First-principles data

When the band of the O-H stretch of weakly hydrogen-bonded OH bonded to Si (the higher in wavenumber of 2 such; 2 modes per cell) at the reacting site before the step O-SiMe3* + BCl3 → O-BCl2* + SiMe3Cl (earlier: SiMe3(NMe2) binds at O-H and loses NMe2 as HNMe2) on SiO2(101) (α-cristobalite, 4.9 single silanols/nm²) (slab model with a cell area of 1.6 nm²) is calculated with rev-vdW-DF2 (remark: such values missed their lab check in r2SCAN+rVV10), the ω_harm (intensity-weighted mean) is 3608 1/cm.